Calculated properties

At the r2SCAN on r2SCAN+rVV10 geometries level, a Ru atom (bonded to 10 C) of intact adsorbed Ru(EtCp)2 on clean Ru(0001) (θ = 0.99 nm⁻²) (remark: at best metastable, as a reacted form is lower; a charge-transfer final state, so the main line may lie higher) shows an atoms-in-molecules (AIM) charge on Ru with the core vacancy present and its charge counted of 0.34 e and an increase in the adsorbate's Bader electron population with the core hole (an overestimate of the charge transfer) of 0.80.